Calculated properties

MS0 gives LaTiAl2O6 [P-3m1, trigonal] a theoretical band gap of 0.00 eV.

HSE gives La2W2C3 [C2/m, monoclinic] a theoretical band gap of 0.00 eV.

HSE gives Ag2SnGeSi2P6 [P1, triclinic] (P1 atomic arrangement with 43% mixed pairs) a theoretical band gap of 0.45 eV.

HSE predicts that Al2SbBi [P-4m2] (on the lattice of Ga2SbBi) has a theoretical band gap of 1.23 eV.

LDA gives CoAg4Cu3 [P3m1, trigonal] a theoretical band gap of 0.00 eV.

Measurements on MnTe (zincblende, F-43m) find a band gap of 3.2 eV (film, metastable, MBE-grown). HSE predicts that zinc-blende MnTe ((111)-plane biaxial strain: -1.5%) (remark: doubtful) has a theoretical band gap of 1.09 eV.

r²SCAN gives InGa3PNAs2 [Pmm2, orthorhombic] (remark: doubtful: the gap is so narrow that the bands may be crossed or inverted) a theoretical band gap of 0.14 eV.

DD-r²SCANH predicts that C5H5FBrN [P21/m, monoclinic] (at a pressure of 1.5 GPa) has a theoretical band gap of 5.06 eV.

GW (G0W0 from PBEsol) gives Be2Hf [P6/mmm, hexagonal] (uniaxial strain ε = +2.25% along [11-20]) a theoretical band gap of 0.00 eV.

vdW-DF-C09 gives Cs2Ag2ZrSe4 [C222, orthorhombic] (C222 atomic arrangement with 100% mixed pairs) a theoretical band gap of 1.89 eV.

rev-vdW-DF2 gives PbP [R-3m, rhombohedral] a theoretical band gap of 0.00 eV.

DD-RSH-CAM gives Ca3HfSnO7 [I4mm, tetragonal] a theoretical band gap of 5.97 eV.

r²SCAN gives NiAu2 [C2/m, monoclinic] a theoretical band gap of 0.00 eV.

As measured, Xe (solid) has a band gap of 9.3 eV (solid, at zero pressure). evGW0@r²SCAN gives Xe [Fmmm, orthorhombic] a theoretical band gap of 10.19 eV.

GW (G0W0 from HSE06) predicts that double perovskite Cs2AgAsCl6 (keeping the Cs2AgSbCl6 lattice) has a theoretical band gap of 2.84 eV.

HSE gives AgZnAlSe3 [Cc] a theoretical band gap of 1.69 eV.

GGA-PBEsol predicts that Mn4NiAl5 [P4/mmm, tetragonal] ((100)-plane biaxial strain: -1%) has a theoretical band gap of 0.00 eV.

LDA predicts that C14H14F2N2OZn [P-1, triclinic] has a theoretical band gap of 1.91 eV.

rMS-RPBEl gives Cu3Au-type TiPt3 (uniaxial strain ε = -1% along [001]) a theoretical band gap of 0.00 eV.

GGA-PBEsol predicts that Sn4S3Te [Amm2] (+1.6% biaxial strain in the (100) plane, other dimensions held) has a theoretical band gap of 0.00 eV.

PBEsol+U gives Cu2CdSiSe3Te [Cm, monoclinic] a theoretical band gap of 0.75 eV.

HSE gives MoAu5 [Cmmm, orthorhombic] (remark: not the ground state) a theoretical band gap of 0.00 eV.

sX-LDA gives YPd [Cmcm, orthorhombic] a theoretical band gap of 0.00 eV.

B1WC predicts that ZrAs2O6F2 [P-3m1, trigonal] (uniaxial strain ε = +2.4% along [0001]) has a theoretical band gap of 5.65 eV.